Simulation summary

Co6TaTi5, film with its surfaces parallel to the (010) planes, approx. thickness: 12 Å, orientation: {110} (parent cubic basis), substitution: Ni for outermost Co by PBEsol → net magnetic moment μ 0.0 Bohr magnetons per atom